Calculated properties

- monoclinic zirconium(IV) oxide (space group P21/c), Ti–Si complex (TiZr–SiZr), charge +1, spin 1/2, about C1 symmetry, nucleus: O with 1 Si at 1.67 Å and 2 Zr at 2.46 to 2.64 Å, 2.14 Å from the atom with the most spin: DD-PBE0 on HSE06 geometries (remark: a lower, rearranged state exists) isotropic hyperfine parameter a for ¹⁷O -69.9 MHz, ¹⁷O dipolar hyperfine coupling T (A∥ = a_iso + 2T) -66.8 MHz, nuclear quadrupole coupling constant of ¹⁷O 6.69 MHz, net unpaired spin inside the atomic Voronoi polyhedron 0.406 electrons
- In in place of one Si atom in the top plane of the Si/Ti-terminated Ti5Si3(0001) surface, In relaxes off the site: r2SCAN+rVV10 on rescaled rev-vdW-DF2 geometries (remark: the same calculation in rev-vdW-DF2 missed its lab check on pure metals; the slab may have a lower magnetic state; reference state: run without spin, though it may be magnetic) E_seg (vs. equivalent site 5.1 Å deep, negative when this site is preferred) -1.05 eV
- vapor-phase conversion of RuH2(PF3)3 into RuH2(SiH2Cl)Cl(PF3)3 via SiH2Cl2 oxidative addition: ωB97M-V//ωB97X-D3(BJ) Eckart tunneling correction factor for the highest transition state at 100 °C 1, Eckart tunneling correction factor for the highest transition state at 200 °C 1, Eckart tunneling correction factor for the highest transition state at 300 °C 1, Eckart tunneling correction factor for the highest transition state at 400 °C 1
- thermal ALD of ZrSi2 on Si-terminated ZrSi2(021) (axes c < a < b) from Zr(N(CH3)2)3Cp, then SiH3Cl, doses: 10 Pa for 2 s then 100 Pa for 10 s, with 5 s purges: a mean-field microkinetic model on r2SCAN+rVV10//rev-vdW-DF2 (worse than guessing on published processes) (remark: this model missed its lab check; the model has no sink for the precursor's carbon, so any that stays limits growth; no growth of ZrSi2, with solid SiC favoured; that may be false, as this functional puts deposition too far uphill) net GPC (Si, 300 °C) 0.00 atoms/nm², net GPC (Zr, 300 °C) 0.00 atoms/nm², net GPC (Si, 400 °C) 0.00 atoms/nm², net GPC (Zr, 400 °C) 0.00 atoms/nm²
- zircon (ZrSiO4), H–F complex (H_i–F_O), charge -1, spin 1/2, about C1 symmetry, nucleus: O with 1 Si at 1.65 Å and 2 Zr at 2.17 to 2.25 Å, 4.49 Å from the atom with the most spin: r2SCAN on HSE06 geometries net unpaired spin inside the atomic Voronoi polyhedron 0.002 electrons
- HCOO adsorbed on Mo(110) precovered with 1.1 PhMe per nm², periodic surface cell of 1.75 square nanometres: rev-vdW-DF2 net Bader charge of the adsorbate -1.34 e, work function change upon adsorption, ΔΦ -0.05 eV, harmonic ν_max of the adsorbate 2990 cm-1
- gas-phase reaction MoOF4 + SiH(NH2)3 → MoH(OSi(NH2)3)F4, second reactant: a molecular model of a hydride on nitride; surface modeled: silicon nitride: ωB97X-D3(BJ) (remark: the new group bends back onto the metal, which a surface may not allow) entropy of reaction at 298 K and 1 bar -191.2 J/(mol K), zero-point vibrational energy contribution to the heat of reaction 12.5 kJ mol⁻¹
- m-hafnium(IV) oxide, In–C complex (InHf–CO), 0 charge state, spin-1/2, at the O site with 3 Hf neighbors at an average distance of 2.08 Å, near-C1 symmetry: PBEsol on HSE06 geometries total spin-up minus spin-down population of the C atoms 0.70 electrons, total spin-up minus spin-down population of the Hf atoms 0.08 electrons, total spin-up minus spin-down population of the In atoms 0.00 electrons, total spin-up minus spin-down population of the O atoms 0.22 electrons